{"formula": "amorphous In-Ga-Zn oxide (In:Ga:Zn = 3:1:2)", "case": "In atom (bonded to 4 O and 1 H; to 5 O without the defect; 1.92 Å from the defect) at interstitial H (charge -1; as H on metal; nearest metals Ga at 1.7 Å, In at 1.9 Å, In at 2.3 Å, Zn at 3.2 Å and Ga at 3.5 Å)", "xc": "DFT (r2SCAN)", "remark": "not checked against measurements; a learned potential made the glass; usually not the lowest form at this charge; without the cell's charged background, about 0.2 eV higher per unit of positive charge; with the core hole its sign may differ", "In 1s binding energy shift in the initial-state approximation, relative to the In mean in the pristine film [eV]": 0.49, "ΔEB(In 1s, initial state) with respect to the same site in the defect-free cell [eV]": 0.09}
{"formula": "Zn-substituted wurtzite BeO (25% cation-site substitution)", "case": "zero external stress, random alloy modelled by one Be36Zn12O48 SQS, no domain walls", "xc": "r²SCAN+rVV10", "remark": "not checked against measurements", "piezoelectric tensor element e33 [C/m2]": 0.61, "piezoelectric tensor element e31 [C/m2]": -0.35, "piezoelectric tensor element e15 [C/m2]": -0.19, "clamped-film piezoelectric coefficient e31,f [C/m2]": -0.53}
{"formula": "amorphous oxide of In and Zn in the atomic ratio 5:1", "case": "O atom (bonded to 2 In and 2 Zn; to 1 In and 2 Zn without the defect; 3.92 Å from the defect) at an O vacancy (charge +2; the missing O was bonded to 4 In; nearest metals In at 1.8 Å, In at 2.4 Å, In at 2.9 Å, In at 3.0 Å and Zn at 3.2 Å)", "xc": "DFT (r2SCAN)", "remark": "such values missed their lab check; a learned potential made the glass", "¹⁷O C_Q [MHz]": -2.01, "quadrupolar asymmetry": 0.69}
{"formula": "gaseous GaMe2(OH2)", "case": "name: aquadimethylgallium", "xc": "binary-encounter-Bethe (BEB) theory on G0W0 levels//ωB97X-D3(BJ)", "remark": "not checked against measurements", "peak position of the electron-impact ionization cross section [eV]": 72}
{"formula": "O-site co-substituted SrZrO3 perovskite (1 N + 1 F, 8-f.u. cell)", "case": "most stable configuration found, fully relaxed, P1 symmetry, pseudocubic a ≤ b ≤ c", "xc": "DFT (PBEsol)", "remark": "the same calculation in PBEsol on the r2SCAN+rVV10 structure missed its lab check", "optical dielectric constant along the a axis": 4.64, "high-frequency dielectric constant along b": 4.68, "ε∞ along c": 4.71}
{"formula": "the aqueous cleavage of the Si-O bond of Si(OH)-O at a corner of the cube Si8O12, whose other corners bear H (a cluster model of SiO2) by water (helped by H3PO4)", "case": "3 further explicit waters, etchant at 1 mol/L, associative path", "xc": "LC-ωPBE-D3(BJ)/SMD//B3LYP-D4", "remark": "this method missed its lab check", "Gibbs free energy of association of the separated reactants into the reactant complex at 25 °C [kJ mol⁻¹]": 6.7, "Gibbs energy of the addition intermediate at 25 °C measured from the isolated reactants [kJ mol⁻¹]": 82.5, "ΔG‡ of the second TS (Si–O scission with H transfer, 25 °C) measured from the separated reactants [kJ mol⁻¹]": 91.1, "free energy of the product complex with respect to the isolated reactants at 25 °C [kJ mol⁻¹]": 22.3}
{"formula": "gaseous InHFCl", "case": "name: chlorofluorohydridoindium", "xc": "binary-encounter-Bethe (BEB) theory on G0W0 levels//ωB97X-D3(BJ)", "remark": "not checked against measurements", "total electron-impact ionization cross section at 12 eV [Å²]": 0.0200, "total electron-impact ionization cross section at 15 eV [Å²]": 0.923, "total electron-impact ionization cross section at 20 eV [Å²]": 2.80, "total electron-impact ionization cross section at 30 eV [Å²]": 5.39, "total electron-impact ionization cross section at 50 eV [Å²]": 7.91, "total electron-impact ionization cross section at 70 eV [Å²]": 8.67}
{"formula": "a-In–Ga–Zn–O with cation ratio In:Ga:Zn = 1:2:1", "case": "Ga atom (bonded to 5 O; 3.50 Å from the defect) at interstitial H (charge -1; as a hydroxyl; nearest metals Ga at 2.4 Å, Ga at 2.5 Å, In at 3.1 Å, Ga at 3.3 Å and Ga at 3.3 Å)", "xc": "DFT (r2SCAN)", "remark": "not checked against measurements; a learned potential made the glass; metals trap two of the electrons, and in HSE06 such forms are almost never as stable as charge +1; includes a lasting rearrangement of the glass; without the cell's charged background, about 0.2 eV higher per unit of positive charge; with the core hole its sign may differ", "Ga 1s binding energy shift in the initial-state approximation, relative to the Ga mean in the pristine film [eV]": -0.32, "ΔEB(Ga 1s, initial state) with respect to the same site in the defect-free cell [eV]": 0.12}